Compound & System & Functional & Remark & Vacancy migration barrier along [1$\bar{3}$0] (Si vacancy) [eV] & Diffusion barrier of the Si self-interstitial along [001] [eV] & Diffusion barrier of the Si self-interstitial along [1$\bar{3}$0] [eV] \\
\hline
Si self-diffusion along the Σ5 (310)[001] symmetric tilt grain boundary in diamond-cubic Si & defect charge 0 & r2SCAN & not checked against measurements; a lower path may exist & 1.54 & 0.51 & 0.43 \\